Calculated properties

When Co2Cu (space group P-3m1) is calculated with DFT-r2SCAN, the Re εr at 633 nm wavelength is -12 and the Im(ε) at 633 nm is 19.

We ran DFT-r2SCAN on NiPd2Pt (space group P4mm) and found that its Re εr at 633 nm wavelength is -18 and its Im(ε) at 633 nm is 18.

We ran DFT-r2SCAN on La3PdAu3 (space group Imm2) and found that its Re εr at 633 nm wavelength is -4.0 and its Im(ε) at 633 nm is 10.

We ran DFT-r2SCAN on MgPdPtGa (space group F-43m) and found that its Re εr at 633 nm wavelength is -8.1 and its Im(ε) at 633 nm is 6.0.

When CaNiIr2Al4 (space group R-3m) is calculated with DFT-r2SCAN, the Re εr at 633 nm wavelength is -5.7 and the Im(ε) at 633 nm is 18.

When Ca3LaAl8 (space group P3m1) is calculated with DFT-r2SCAN, the Re εr at 633 nm wavelength is -5.3 and the Im(ε) at 633 nm is 22.

When Nb6CrRu5 (space group Cmmm) is calculated with DFT-r2SCAN, the Re εr at 633 nm wavelength is 9.5 and the Im(ε) at 633 nm is 32.

When Pd3Pt2Zn2 (space group C2/m) is calculated with DFT-r2SCAN, the Re εr at 633 nm wavelength is -9.0 and the Im(ε) at 633 nm is 22.

We ran DFT-r2SCAN on Sc4GeTe2S (space group P2/m) and found that its Re εr at 633 nm wavelength is 4.3 and its Im(ε) at 633 nm is 12.

We ran r²SCAN+rVV10 on LaAg2Bi2 (space group Cmcm) and found that its Re εr at 633 nm wavelength is 2.6 and its Im(ε) at 633 nm is 18.

When Zr3Zn (space group Pm-3n) is calculated with DFT-r2SCAN, the Re εr at 633 nm wavelength is -12 and the Im(ε) at 633 nm is 25.

We ran DFT-r2SCAN on SrRh3B2 (space group P6/mmm) and found that its Re εr at 633 nm wavelength is -0.91 and its Im(ε) at 633 nm is 18.

When BaCaCuGe3 (space group Fmmm) is calculated with DFT-r2SCAN, the Re εr at 633 nm wavelength is 8.6 and the Im(ε) at 633 nm is 17.

We ran DFT-r2SCAN on CaZn2Al2 (space group I4/mmm) and found that its Re εr at 633 nm wavelength is 3.8 and its Im(ε) at 633 nm is 24.

When Zr3RhAu2Zn3 (space group P-62m) is calculated with DFT-r2SCAN, the Re εr at 633 nm wavelength is 8.5 and the Im(ε) at 633 nm is 22.

We ran DFT-r2SCAN on BaIr2GeAs (space group I4mm) and found that its Re εr at 633 nm wavelength is 4.6 and its Im(ε) at 633 nm is 18.